Simulation summary

r2SCAN+rVV10, against HSE06's band edges predicts that a K_{Ba} center in orthorhombic Ba4GeSiS8 (space group Pmc21, No. 26) has a min(ET − EV, EC − ET) for the deepest defect level of 0.71 eV, an acceptor ionisation energy (EA − EV) of 0.71 eV and a defect capture barrier Eb (classical) of 1.66 eV. r2SCAN, against HSE06's band edges gives an Ag_{i} center in trigonal Sc2In4O9 (space group P-3c1, No. 165) a min(ET − EV, EC − ET) for the deepest defect level of 1.53 eV.